GaZnAuNb [Pmmm, no. 47]
functional: r2SCAN
principal component of the electric field gradient at the niobium site: 0.98 ×10²¹ V/m²
asymmetry parameter of the electric field gradient at Nb: 0.73
magnitude of e²qQ/h at the Nb site: 7.56 MHz
highest NQR transition frequency for Nb: 1.20 MHz
principal component of the electric field gradient at the zinc site: 4.39 ×10²¹ V/m²
asymmetry parameter of the electric field gradient at Zn: 0.44

InSb2Te4 [Cmcm, no. 63]
functional: r2SCAN+rVV10
principal component of the electric field gradient at the indium site: 13.1 ×10²¹ V/m²
asymmetry parameter of the electric field gradient at In: 0.11
magnitude of e²qQ/h at the In site: 244 MHz
highest NQR transition frequency for In: 40.6 MHz
principal component of the electric field gradient at the antimony site: 4.70 ×10²¹ V/m²
asymmetry parameter of the electric field gradient at Sb: 0.12

ZnPtBa2 [R3m, no. 160]
functional: r2SCAN+rVV10
principal component of the electric field gradient at the zinc site: 9.33 ×10²¹ V/m²
asymmetry parameter of the electric field gradient at Zn: 0.00
magnitude of e²qQ/h at the Zn site: 27.5 MHz
highest NQR transition frequency for Zn: 8.26 MHz

Ag2SrSiS4 [I222, no. 23]
functional: r2SCAN
principal component of the electric field gradient at the silver site: 11.9 ×10²¹ V/m²
asymmetry parameter of the electric field gradient at Ag: 0.95
principal component of the electric field gradient at the strontium site: -3.40 ×10²¹ V/m²
asymmetry parameter of the electric field gradient at Sr: 0.14
magnitude of e²qQ/h at the Sr site: 25.1 MHz
highest NQR transition frequency for Sr: 4.18 MHz

ZrHf2Se [Cmcm, no. 63]
functional: r2SCAN
principal component of the electric field gradient at the hafnium site: 7.02 ×10²¹ V/m²
asymmetry parameter of the electric field gradient at Hf: 0.88
magnitude of e²qQ/h at the Hf site: 572 MHz
highest NQR transition frequency for Hf: 112 MHz
principal component of the electric field gradient at the zirconium site: 10.7 ×10²¹ V/m²
asymmetry parameter of the electric field gradient at Zr: 0.18

Bi2ScKCs2 [Ibam, no. 72]
functional: r2SCAN+rVV10
principal component of the electric field gradient at the bismuth site: 13.4 ×10²¹ V/m²
asymmetry parameter of the electric field gradient at Bi: 0.33
magnitude of e²qQ/h at the Bi site: 137 MHz
highest NQR transition frequency for Bi: 22.6 MHz

Sr2NiCu3Sn4 [P-4m2]
functional: r2SCAN
principal component of the electric field gradient at the strontium site: 1.23 ×10²¹ V/m²
asymmetry parameter of the electric field gradient at Sr: 0.47
magnitude of e²qQ/h at the Sr site: 9.09 MHz
highest NQR transition frequency for Sr: 1.49 MHz
principal component of the electric field gradient at the nickel site: -0.17 ×10²¹ V/m²
asymmetry parameter of the electric field gradient at Ni: 0.00

Sn2AgGeSe4 [P2/m, no. 10]
functional: r2SCAN
principal component of the electric field gradient at the silver site: 0.76 ×10²¹ V/m²
asymmetry parameter of the electric field gradient at Ag: 0.24
principal component of the electric field gradient at the germanium site: -0.70 ×10²¹ V/m²
asymmetry parameter of the electric field gradient at Ge: 0.11
magnitude of e²qQ/h at the Ge site: 3.34 MHz
highest NQR transition frequency for Ge: 0.556 MHz

Ba2AgSb3 [Fmmm]
functional: r2SCAN+rVV10
principal component of the electric field gradient at the silver site: 9.74 ×10²¹ V/m²
asymmetry parameter of the electric field gradient at Ag: 0.72

Pt9Sn2Sb [P4/mmm]
functional: r2SCAN
principal component of the electric field gradient at the antimony site: 1.56 ×10²¹ V/m²
asymmetry parameter of the electric field gradient at Sb: 0.00
magnitude of e²qQ/h at the Sb site: 20.5 MHz
highest NQR transition frequency for Sb: 6.15 MHz

AlLiNa2H6 [R-3, no. 148]
functional: r2SCAN
principal component of the electric field gradient at the hydrogen site: 0.70 ×10²¹ V/m²
asymmetry parameter of the electric field gradient at H: 0.09
magnitude of e²qQ/h at the H site: 0.048 MHz
highest NQR transition frequency for H: 0.037 MHz

CoLa3Si3 [C2/m, no. 12]
functional: r2SCAN
principal component of the electric field gradient at the cobalt site: -5.05 ×10²¹ V/m²
asymmetry parameter of the electric field gradient at Co: 0.47
magnitude of e²qQ/h at the Co site: 51.3 MHz
highest NQR transition frequency for Co: 10.7 MHz

RbPb2Co2F11 [Imm2]
functional: r2SCAN+U
principal component of the electric field gradient at the rubidium site: -3.96 ×10²¹ V/m²
asymmetry parameter of the electric field gradient at Rb: 0.07
magnitude of e²qQ/h at the Rb site: 12.8 MHz
highest NQR transition frequency for Rb: 6.40 MHz
principal component of the electric field gradient at the lead site: -5.17 ×10²¹ V/m²
asymmetry parameter of the electric field gradient at Pb: 0.72

monoclinic Na2B12H12
functional: r2SCAN
principal component of the electric field gradient at the sodium site: 0.57 ×10²¹ V/m²
asymmetry parameter of the electric field gradient at Na: 0.19
magnitude of e²qQ/h at the Na site: 1.43 MHz
highest NQR transition frequency for Na: 0.722 MHz

Ag4S2F3 [C2/c, no. 15]
functional: r2SCAN
principal component of the electric field gradient at the sulfur site: 18.3 ×10²¹ V/m²
asymmetry parameter of the electric field gradient at S: 0.42
magnitude of e²qQ/h at the S site: 30.7 MHz
highest NQR transition frequency for S: 15.8 MHz

WOCl3 [P4_2/mnm, no. 136]
functional: r2SCAN+U+rVV10
principal component of the electric field gradient at the tungsten site: -27.1 ×10²¹ V/m²
asymmetry parameter of the electric field gradient at W: 0.02
principal component of the electric field gradient at the oxygen site: 2.16 ×10²¹ V/m²
asymmetry parameter of the electric field gradient at O: 0.35
magnitude of e²qQ/h at the O site: 1.34 MHz
highest NQR transition frequency for O: 0.393 MHz